Simulation summary

Ga₃CaLi in R3̄m
functional: r2SCAN
line resistivity at 8 nm linewidth and 300 K (square cross-section, r2SCAN): 129.9 micro-ohm cm

SnRh₂Li in Fm3̄m
functional: r2SCAN
line resistivity at 8 nm linewidth and 300 K (square cross-section, r2SCAN): 19.5 micro-ohm cm

Ca2Cu3Ga in Cm
functional: r2SCAN
line resistivity at 8 nm linewidth and 300 K (square cross-section, r2SCAN): 33.5 micro-ohm cm

RhCuBa₂N₂ in Pmmm
functional: r2SCAN
line resistivity at 8 nm linewidth and 300 K (square cross-section, r2SCAN): 7.2 micro-ohm cm

AlGa₃Ba in I4̄m2
functional: r2SCAN
line resistivity at 8 nm linewidth and 300 K (square cross-section, r2SCAN): 54.8 micro-ohm cm

Ni5Be3H in P4/mmm
functional: r2SCAN
line resistivity at 8 nm linewidth and 300 K (square cross-section, r2SCAN): 18.5 micro-ohm cm

L12 Al₃Lu
functional: r2SCAN
line resistivity at 8 nm linewidth and 300 K (square cross-section, r2SCAN): 26.4 micro-ohm cm

Ni₂CaP₂ in I4/mmm
functional: r2SCAN
line resistivity at 8 nm linewidth and 300 K (square cross-section, r2SCAN): 20.4 micro-ohm cm

NiSi in Pmmn
functional: r2SCAN
line resistivity at 8 nm linewidth and 300 K (square cross-section, r2SCAN): 15.7 micro-ohm cm

AlCa₃N in Pm3̄m
functional: r2SCAN
line resistivity at 8 nm linewidth and 300 K (square cross-section, r2SCAN): 32.3 micro-ohm cm

Y3V2N6 in I4/mmm
functional: r2SCAN
line resistivity at 8 nm linewidth and 300 K (square cross-section, r2SCAN): 52.2 micro-ohm cm

Rh₂CsAs₂ in I4/mmm
functional: r2SCAN
line resistivity at 8 nm linewidth and 300 K (square cross-section, r2SCAN): 32.3 micro-ohm cm

Sc₂B₃H in R3̄m
functional: r2SCAN
line resistivity at 8 nm linewidth and 300 K (square cross-section, r2SCAN): 25.4 micro-ohm cm

MgPd2Ga in Fm-3m
functional: r2SCAN
line resistivity at 8 nm linewidth and 300 K (square cross-section, r2SCAN): 21.0 micro-ohm cm

Li2PdAg2 in R-3m
functional: r2SCAN
line resistivity at 8 nm linewidth and 300 K (square cross-section, r2SCAN): 7.0 micro-ohm cm

PtLi₂H₂ in Immm
functional: r2SCAN
line resistivity at 8 nm linewidth and 300 K (square cross-section, r2SCAN): 9.9 micro-ohm cm

MgB in P6₃/mmc
functional: r2SCAN
line resistivity at 8 nm linewidth and 300 K (square cross-section, r2SCAN): 20.2 micro-ohm cm

Cu₄PdLi in Cmmm
functional: r2SCAN
line resistivity at 8 nm linewidth and 300 K (square cross-section, r2SCAN): 11.7 micro-ohm cm

CuNiSrAs₂ in I4̄m2
functional: r2SCAN
line resistivity at 8 nm linewidth and 300 K (square cross-section, r2SCAN): 46.9 micro-ohm cm

LaBr2 in I4/mmm
functional: r2SCAN
line resistivity at 8 nm linewidth and 300 K (square cross-section, r2SCAN): 44.4 micro-ohm cm

Li2Pd3Ag in P-3m1
functional: r2SCAN
line resistivity at 8 nm linewidth and 300 K (square cross-section, r2SCAN): 7.9 micro-ohm cm

Y2InH2 in I4/mmm
functional: r2SCAN
line resistivity at 8 nm linewidth and 300 K (square cross-section, r2SCAN): 34.0 micro-ohm cm

Lu2RhIr in Fm-3m
functional: r2SCAN
line resistivity at 8 nm linewidth and 300 K (square cross-section, r2SCAN): 22.6 micro-ohm cm

Ni3Be2Si2 in R-3m
functional: r2SCAN
line resistivity at 8 nm linewidth and 300 K (square cross-section, r2SCAN): 19.9 micro-ohm cm